First-principles data

HSE06-D3(BJ)//r2SCAN+rVV10 gives the reaction Si-H* + Hf(NEtMe)4 → Si-Hf(NEtMe)3* + HNEtMe (ligand exchange on a hydrogen-ended surface) on Si(100) (2×1) surface with two H per dimer, one on each dimer atom (1.18 nm² surface cell) (remark: not checked against measurements) an E_ads of the unreacted molecule (negative = bound) of -0.98 eV, a ΔE_rxn from the separated reactants to the separated products of -0.32 eV, an E_rxn at the most stable site found (separated products vs. separated reactants) of -0.61 eV, a pre-desorption reaction energy, from separated reactants to adsorbed products of -0.65 eV and a desorption energy E_des (gaseous product) of 0.33 eV.
RPBE//r2SCAN+rVV10 gives the etch step (*O)3Si(NH2) + H2O(g) → (*O)3Si(OH) + NH3(g) (H2O replacing NH2) on α-cristobalite SiO2(101) with 4.9 single silanols per nm² (1.63 nm² cell) (remark: not checked against measurements) an adsorption energy ΔE_ads of the unreacted species (more negative = more strongly bound) of -0.43 eV, a ΔE (separated reactants → separated products) of -0.40 eV, a reaction energy E_rxn (separated reactants to separated products, best of the sites sampled) of -0.41 eV, an energy change on forming the adsorbed products from the separated reactants of -0.38 eV and a desorption energy E_des of the volatile product of -0.02 eV.
r2SCAN+rVV10 gives the reaction SiH3CH3(g) → SiH2CH3* + H* (dissociative adsorption) at two bonded surface atoms (bare Ge and bare Ge) on hydrogen-passivated silicon (110) surface outside the reaction site (1.25 nm² surface cell) (remark: not checked against measurements) an E_ads of the unreacted molecule (negative = bound) of -0.44 eV and an energy change on going from the separated reactants to the product of -1.79 eV.